- Ti$_3$MoAl (space group Cmcm, No. 63): r²SCAN formation energy -0.3 eV/atom
- barentsite (Na$_7$Al(CO$_3$)$_2$(HCO$_3$)$_2$F$_4$): r²SCAN formation energy -2.1 eV/atom
- TiV3Ge2C2 (space group P3m1): r²SCAN formation energy -0.6 eV/atom
- HfAl2 (space group I41/amd): r²SCAN formation energy -0.5 eV/atom
- LaAu2In4 (space group Pnma): r²SCAN formation energy -0.6 eV/atom
- YMnGa$_2$ (space group Cmcm, No. 63): r²SCAN formation energy -0.5 eV/atom
- C$_6$H$_3$ClF$_3$NO (space group P2$_1$/c, No. 14): r²SCAN+rVV10 formation energy -0.7 eV/atom
- Y$_4$Fe$_3$IrSi$_4$ (space group P-4m2, No. 115): r²SCAN formation energy -0.7 eV/atom
- Co$_3$Pt (space group I4/mmm, No. 139): r²SCAN formation energy -0.1 eV/atom
- Cs$_4$Zr$_6$BBr$_{17}$ (space group P-42$_1$m, No. 113): r²SCAN+rVV10 formation energy -1.8 eV/atom
- Ta$_2$Co$_2$Au (space group P4/mbm, No. 127): r²SCAN formation energy -0.1 eV/atom
- ordered SrCu$_2$Ge$_{1.5}$Si$_{0.5}$ (space group P-4m2, No. 115): r²SCAN formation energy -0.3 eV/atom
- Sr2CaPt7Al2 (space group R-3m): r²SCAN formation energy -1.0 eV/atom
- Y$_2$CSb (space group R-3m, No. 166): r²SCAN formation energy -0.8 eV/atom
- Re$_2$SbO$_6$ (space group C2/c, No. 15): r²SCAN formation energy -1.6 eV/atom
- Mg$_8$CuGa$_2$ (space group C2/m, No. 12): r²SCAN formation energy -0.1 eV/atom
- Cs$_3$ThU$_3$Se$_8$ (space group R-3m, No. 166): r²SCAN+rVV10 formation energy -1.7 eV/atom
- Co$_3$B$_7$O$_{13}$I (space group R3c, No. 161): r²SCAN+U formation energy -2.3 eV/atom
- Gd$_5$Ge$_3$C (space group P6$_3$/mcm, No. 193): r²SCAN formation energy -0.8 eV/atom
- C$_6$H$_5$N$_3$O (space group P2$_1$/c, No. 14): r²SCAN+rVV10 formation energy -0.2 eV/atom
- CrNi$_2$B$_4$ (space group Immm, No. 71): r²SCAN formation energy -0.3 eV/atom
- Mg$_2$CuSn (space group P2$_1$/m, No. 11): r²SCAN formation energy -0.1 eV/atom
- Hf3Pd4Bi2Sb2 (space group I-42m): r²SCAN formation energy -0.6 eV/atom
- TaV$_2$Te$_6$ (space group C2/m, No. 12): r²SCAN+rVV10 formation energy -0.4 eV/atom